Within PET-OMat-S+D3(BJ) (machine-learned potential), BaAl2Se4 [I422] is found to have a Hill-averaged shear modulus GH of 19.24 GPa, a Young's modulus E in the Hill approximation of 48.28 GPa, a stiffness matrix element C11 of 51.55 GPa, a stiffness matrix element C12 of 20.20 GPa, a stiffness matrix element C13 of 18.56 GPa and a stiffness matrix element C33 of 82.54 GPa.

MoW3C2Si2 [P3m1] was studied in PBEsol, where its bulk modulus B equals 257 GPa.

Sn6SiC [P3m1] (under biaxial strain of +1.5% in the (0001) plane) was studied in LDA, where its density of states N(E) averaged over approximately EF ± 0.2 eV equals 0.276 states/eV per atom, its strain-induced change in total energy equals 4.151 meV per atom and its average in-plane stress (tensile positive) equals 1.692 GPa.

Within r2SCAN, AgCu8 [I4/mmm] (+0.8% biaxial strain in the (001) plane) is found to have a cell length a of 2.666 Å, a cell length c of 30.84 Å, a ρ_calc of 9.341 g/cm^3, an average nearest-neighbor distance ⟨dNN⟩ of 2.515 Å, a min. Ag–1NN distance of 2.666 Å and a maximum distance from Ag to its first-shell neighbors of 2.734 Å.